Simulation summary

* TiMn2O6 in P-31m: EV93 (remark: not the ground state) hole mass (harmonic mean over directions) 1.281 m_e, largest spin moment on one atom 2.724 μB
* tetragonal VRuIr₆ intermetallic in P4/mmm, neutral vanadium antisite on the Ru site, 32-atom supercell, referenced to the pure elements: r2SCAN+SOC (remark: doubtful: it includes the strain energy of another functional's geometry) formation energy -2.04 eV
* cubic BaZrO₃, Mg(Ba), substituted fraction x = 1/8: PBEsol lattice constant a 4.164 Å, change in volume per atom -1.236 %
* Au5Cu4Ge in P4/mmm, (101) surface, 12.2 Å film: r²SCAN theoretical band gap 0.00 eV